Computed values

[PBE] D022-TiGa₃ (100) surface, 7.6 Å thick film: work function φ = 4.37 eV
[PBEsol] theta-TaN (space group P-6m2), (11-20) surface, 7.3 Å film: work function φ = 4.47 eV [measured: TaN (phase not stated): work function = 4.3 eV (film, approximate, gate metal)]
[BLYP] MoPt, film with its surfaces parallel to the (100) planes, t_film ≈ 11 Å, surface ∥ parent {0001}_hex, Re replacing the outermost Mo: work function φ = 4.73 eV
[PBEsol] fcc lanthanum (001) surface (space group Fm-3m), 12.8 Å thick film: work function φ = 2.93 eV [measured: La (P63/mmc): work function = 3.3 eV (value at 0 K)]
[PBEsol] BiPd (space group P63/mmc), (10-10) surface, 11.1 Å film: work function φ = 4.29 eV
[PBE] molybdenum mononitride, film with its surfaces parallel to the (11-20) planes, thickness ≈ 7 Å, Ti substituted for the outermost Mo: work function φ = 3.70 eV
[optB88-vdW] RuB2 (space group Pmmn), (100) surface, 5.7 Å film: work function φ = 5.27 eV
[PBEsol] Fe₂PtNi (110) surface (space group Pmmm), 8.5 Å thick film: work function φ = 5.12 eV
[PBE] ordered Mg₀.₂₅Zn₀.₇₅O (010) surface (space group Amm2), 4.0 Å thick film: work function φ = 5.59 eV
[PBEsol] face-centered cubic rhodium metal (311) surface, 8.0 Å thick film: work function φ = 4.95 eV [measured: Rh (Fm-3m): work function = 4.76 eV]
[PBE] WGeSi (100) surface (space group I4mm), 8.2 Å thick film: work function φ = 4.83 eV
[PBEsol] zirconium diboride, film with its surfaces parallel to the (11-20) planes, thickness ≈ 8 Å, Ti substituted for the outermost Zr: work function φ = 4.61 eV
[LDA] AlSb (space group Cmcm), (110) surface, 12.5 Å film: work function φ = 4.83 eV [measured: AlSb (F-43m): work function = 4.86 eV (single crystal, (110) face, 300 K)]
[r²SCAN] TaGeSi (space group P3212), (0001) surface, 6.7 Å film: work function φ = 4.32 eV
[LDA] Y₂BiO₂ (101) surface (space group I4/mmm), 3.7 Å thick film: work function φ = 3.77 eV
[r²SCAN+D3(BJ)-ATM] Hf2Te3S3 (space group Pm), sheet, 3 layers (remark: doubtful): work function φ = 4.83 eV